First-principles data

Formula & System & Theory & Remark & Quadrupole coupling C_Q of ¹⁷O [MHz] \\
\hline
amorphous InGaZnO4 & O atom (bonded to 1 Ga and 2 Zn at 1.79 to 1.94 Å), defect-free, quenched sample 8 & HSE06 on r²SCAN geometries & such values missed their lab check; a learned potential made the glass; the sign means little, as η is near 1 & -3.15 \\